Computed values

1. Cd2HgSnS4 (Pmm2): WC hole mass (harmonic mean over directions) 1.229 m_e
2. Pb3SnSe4 (C2/m): HSE06 formation energy -0.55 eV per atom
3. BaSrW₂O₈ (I4̄m2, No. 119): LDA+U elastic constant C44 16.24 GPa, highest zone-centre vibration of the computed cell 973.1 cm⁻¹, Poisson's ratio (Hill average) 0.380, longitudinal speed of sound in a polycrystal 4.042 km/s, transverse speed of sound in a polycrystal 1.776 km/s, elastic Debye temperature 231.4 K
4. Hf₂ZrTaTi₈ (C2/m, No. 12): r²SCAN+SOC (remark: doubtful: it includes the strain energy of another functional's geometry) formation energy 0.03 eV per atom